With TASK on r2SCAN geometries, we obtain for MgZnO2 (Pmc21) with W on 12.5% of the Zn sites (2.6×10²¹ cm⁻³) (ordered alloy, periodic array of neutral dopants, at the undoped r2SCAN lattice, site symmetry m, no spin-orbit coupling) (remark: not checked against measurements; the host is distorted throughout the cell; another form is close in energy, and other methods may prefer it; the valence band edge is ill-defined) a calculated mean energy of the majority-spin W d level in the gap (above the valence band edge) of 2.76 eV, a calculated bottom of the majority-spin W d level in the gap (above the valence band edge) of 2.65 eV, a calculated top of the majority-spin W d level in the gap (above the valence band edge) of 2.87 eV, a filling of the majority-spin W d level in the gap of 100 % and a share on W of the majority-spin W d level in the gap of 73 %. With DFT (r2SCAN), we obtain for W-substituted rutile GeO2 (P42/mnm) ([W] = 2.2×10²¹ cm⁻³, 6.25% of Ge sites) (neutral dopant array, unrelaxed cell (undoped r2SCAN lattice), site symmetry mmm, SOC off) (remark: not checked against measurements; another form is close in energy, and other methods may prefer it; dopant states pin the Fermi level, so the carrier count is an estimate) a calculated mean energy of the majority-spin W d level in the gap (above the valence band edge) of 1.76 eV, a calculated bottom of the majority-spin W d level in the gap (above the valence band edge) of 1.65 eV, a calculated top of the majority-spin W d level in the gap (above the valence band edge) of 1.84 eV, a filling of the majority-spin W d level in the gap of 100 % and a share on W of the majority-spin W d level in the gap of 77 %.